DFT results

[DFT-HSE06] C30H22Co2N4O10 (P-1): calculated energy gap = 3.45 eV
[r2SCAN+rVV10] C6H3O3NI2 (P-1): E_above_hull = 482 meV/atom, cohesive energy of the solid = 4.72 eV/atom, volumetric mass density = 3.08 g/cm3, formation energy with SOC = -0.085 eV/atom
[r2SCAN+rVV10] CaLa2YBi4 (P2/m): V_zz(Ca) = 0.06 ×10²¹ V/m², calcium electric field gradient (EFG) asymmetry parameter = 0.63, Ca quadrupolar coupling magnitude = 0.058 MHz, Ca NQR frequency ν_NQR (highest line) = 0.012 MHz, V_zz(Y) = -0.41 ×10²¹ V/m², yttrium electric field gradient (EFG) asymmetry parameter = 0.22
[DFT-r2SCAN] Y2ZnGa5 (I4mm): Im ε_inter at ħω = 3 eV = 11, Im ε_inter at ħω = 5 eV = 7.0